Computed values

## rhombohedral GeAs2Te4 [R-3m], point defect Mn_{Te} (3-fold site), site fraction 1/16
r²SCAN+rVV10 results
cell parameter a: 4.081 Å
lattice constant c: 38.94 Å
average of the 3 shortest interatomic distances from the doping site: 2.754 Å
change in cell volume per atom: -3.950 %